Computed values

Calculations on the RuH(PF3)2⁻ + H dissociation channel of electron attachment to an isolated RuH2(PF3)2 molecule with ωB97M-V//ωB97X-D3(BJ) (remark: not checked against measurements) yield a thermochemical onset at 0 K of 0.84 eV.
With r2SCAN-D4//ωB97X-D3(BJ), we obtain for the gas-phase ion-pair formation e⁻ + GeH(OMe)2 → Ge(OMe)2⁺ (rearranged) + H⁻ + e⁻ (remark: not checked against measurements) a thermochemical onset at 0 K of 9.35 eV.
Calculations on the gas-phase dissociative ionization e⁻ + Mo(NtBu)2F2 → Mo(NtBu)2F + F⁺ + 2 e⁻ with PBE0-D3(BJ)//ωB97X-D3(BJ) (remark: not checked against measurements) yield a thermochemical onset at 0 K of 22.79 eV.
With ωB97M-V//ωB97X-D3(BJ), we obtain for the gas-phase ion-pair formation e⁻ + SiMe3(NEt2) → SiMe3⁻ + NEt2⁺ (rearranged) + e⁻ (remark: not checked against measurements) a thermochemical onset at 0 K of 8.28 eV.
Calculations on the gas-phase ion-pair formation e⁻ + Al(NEt2) → Al⁻ + NEt2⁺ (rearranged) + e⁻ with PBE0-D3(BJ)//ωB97X-D3(BJ) (remark: not checked against measurements) yield a thermochemical onset at 0 K of 8.22 eV.
With B2GP-PLYP-D3(BJ)//ωB97X-D3(BJ), we obtain for the gas-phase ion-pair formation e⁻ + AlCl(OSiMe3) → Al(OSiMe3)⁺ + Cl⁻ + e⁻ (remark: not checked against measurements) a thermochemical onset at 0 K of 7.93 eV.
With PBE0-D3(BJ)//ωB97X-D3(BJ), we obtain for the gas-phase ion-pair formation e⁻ + SiH3(nBu) → SiH2(nBu)⁺ + H⁻ + e⁻ (remark: not checked against measurements) a thermochemical onset at 0 K of 9.80 eV.
Calculations on the gas-phase dissociative ionization e⁻ + HfBr(NMe2)3 → Hf(NMe2)3⁺ + Br + 2 e⁻ with B2GP-PLYP-D3(BJ)//ωB97X-D3(BJ) (remark: not checked against measurements) yield a thermochemical onset at 0 K of 10.29 eV.